Simulation summary

CoPd [P-6m2], uniaxial ε_[0001] = +1.5%, ε⊥ = 0; DFT-PBEsol; mean nearest-neighbour distance 2.619 Å; shortest bond length from Pd to its first coordination sphere 2.619 Å; maximum first-shell bond length around palladium 2.653 Å